Computed values

Calculations on tetragonal Zr2GeSiO8 in I-4, #82 (biaxially strained by -2% in the (001) plane) with RPBE yield a calculated bandgap of 4.4 eV.
With SevenNet-0 (machine-learned potential), we obtain for orthorhombic Ge15C in Amm2, #38 a bulk elastic modulus of 51 GPa.
Calculations on orthorhombic SZO in Pnma, #62 with RPBE (remark: doubtful) yield a hole conductivity effective mass (directional harmonic mean) of 3.073 m₀.
Calculations on NiAs-type MoN in P63/mmc with r²SCAN+rVV10 yield a density of states N(E) averaged over approximately E_F ± 0.2 eV of 0.444 states/eV per atom and an average v_F of 7.416 10⁵ m/s.
With PBEsol, we obtain for rhombohedral CdZnSn2O6 in R3, #146 a calculated density of 6.956 g cm⁻³, an average nearest-neighbor distance of 2.065 angstrom, a length of lattice vector a of 5.415 angstrom, a cell length c of 14.42 angstrom and a ⟨d⟩ from the Sn site to its 6 NNs of 2.092 angstrom.
Calculations on a 2D form of SrBrI with r2SCAN yield an effective mass of electrons of 0.66 m₀.
With r2SCAN, we obtain for monoclinic Hg7SeSTe5 in Cm, #8 (remark: doubtful) a formation enthalpy of -0.2 eV per atom.
Calculations on LiCoF4 in P21/c (+1% uniaxial strain along [010]) with PBE yield a total magnetic moment per atom of 0.0 μB per atom.
Calculations on hexagonal Ti5Sn3 in P63/mcm, #193 (biaxially strained by -1.2% in the (0001) plane) with PBE yield a density of states N(E) averaged over approximately E_F ± 0.4 eV of 0.956 states/eV per atom, a ΔE vs. the undeformed cell of 5.303 meV atom⁻¹ and a ⟨σ_∥⟩ (tension positive) of -3.479 GPa.
With PET-OMAD-S (machine-learned potential), we obtain for rhombohedral InCu3O2 in R-3m, #166 (biaxially strained by -1.6% in the (0001) plane) a ΔE vs. the undeformed cell of 1.477 meV atom⁻¹ and a ⟨σ_∥⟩ (tension positive) of -1.009 GPa.
Calculations on orthorhombic NbMo5IrPt in Pmm2, #25 with vdW-DF-cx yield a density of states N(E) averaged over approximately E_F ± 0.2 eV of 1.187 states/eV per atom.
Calculations on orthorhombic SrMn2Ta2O9 in Cmc21, #36 with PBE+U yield a formation enthalpy of -2.9 eV per atom.
Calculations on tetragonal Sr2NiTeO6 in I4/m, #87 with r2SCAN (remark: not the ground state) yield a maximum atom-resolved spin moment of 1.651 Bohr magnetons.
Calculations on hexagonal vanadium monocarbide in P63/mmc, #194 with rev-vdW-DF2 (remark: without LO-TO splitting) yield an ω_max(Γ) of 723 cm-1.
Calculations on rhombohedral InGa2Al2As5 in R3m, #160 with PET-MAD-S 1.6 (machine-learned potential) (remark: without LO-TO splitting) yield an ω_max(Γ) of 383 cm-1.
With rigid-ion Morse (force field), we obtain for tetragonal Mg4ZnO5 in I4/m, #87 (biaxially strained by +2% in the (001) plane) a ΔE vs. the undeformed cell of 7.064 meV atom⁻¹ and a ⟨σ_∥⟩ (tension positive) of 5.694 GPa.
Calculations on monoclinic Sr4RhTaO8 in C2/m, #12 with SevenNet-0 (machine-learned potential) yield an average volume per atom of 15 Å³ per atom.
With PBEsol, we obtain for hexagonal barium vanadium sulfide in P63/mmc, #194 a total magnetic moment per atom of 0.1 μB per atom.
Calculations on cubic barium chloride (+1% uniaxial strain parallel to [001]) with LDA yield a lowest optical-branch frequency at the BZ center (negative for an imaginary mode) of 142.7 cm-1 and a mean clamped-ion dielectric constant of 3.125.
With MACE-MPA-0 (machine-learned potential), we obtain for tetragonal Pb2HfTiO6 in P4mm, #99 (biaxially strained by -0.75% in the (100) plane) an average volume per atom of 14 Å³ per atom.
Calculations on Y2MnFePb2 in P-4m2 with PET-OMat-S (machine-learned potential) yield a modulus of rigidity (Hill average) of 20.45 GPa, an aggregate Young's modulus Y (VRH) of 55.51 GPa, a C11 of 88.52 GPa, a C12 of 51.97 GPa, a C13 of 49.25 GPa and a C33 of 107.1 GPa.
Calculations on rhombohedral LaCeH6 in R-3m, #166 (biaxially strained by -1.2% in the (11-20) plane) with PET-OMat-S (machine-learned potential) yield a ΔE vs. the undeformed cell of 1.355 meV atom⁻¹ and a ⟨σ_∥⟩ (tension positive) of -1.839 GPa.
With PBEsol, we obtain for orthorhombic SiGe in Imm2, #44 a length of lattice vector a of 3.917 angstrom, a b of 6.773 angstrom, a cell length c of 6.781 angstrom, a calculated density of 3.719 g cm⁻³, an average nearest-neighbor distance of 2.377 angstrom and a shortest Si–X distance (X in the first shell) of 2.367 angstrom.
With PBE+D3(BJ), we obtain for trigonal TiPt2Se6 in P-3m1, #164 (biaxially strained by +2.4% in the (0001) plane) an out-of-plane strain normal to (0001) of -2.561 %.
Calculations on FeAl in Pm-3m (+1.2% biaxial strain in the (001) plane) with PBE (remark: without LO-TO splitting) yield an ω_max(Γ) of 341 cm-1.
With PBE0@PBE, we obtain for Sn2SiGeO8 in Pmmm a calculated bandgap of 3.6 eV.
With HSE06@PBE, we obtain for a 2D form of bismuth trichloride a calculated smallest direct gap of 4.347 eV.
Calculations on monoclinic Co2GeSi in P21, #4 (-1.5% uniaxial strain parallel to [100]) with mBJ yield a calculated bandgap of 0.0 eV.
With PBEsol, we obtain for willemite-II Si3N4 in I-43d (+2% uniaxial strain along [111], other dimensions held) a calculated bandgap of 3.8 eV. In experiments on unstrained Si3N4 (amorphous), the band gap is 5.0 eV (298 K).
With PBE+D3(BJ), we obtain for trigonal Nb2Se3Te in P3m1, #156 a formation enthalpy of -0.7 eV per atom.
With PET-MAD-S 1.6 (machine-learned potential), we obtain for InGa2AsSb2 in I-4m2 a bulk elastic modulus of 50 GPa.
With PET-MAD-S 1.6 (machine-learned potential), we obtain for orthorhombic AuCu3Sn4 in Pmma, #51 (biaxially strained by +1% in the (001) plane) an average volume per atom of 20 Å³ per atom.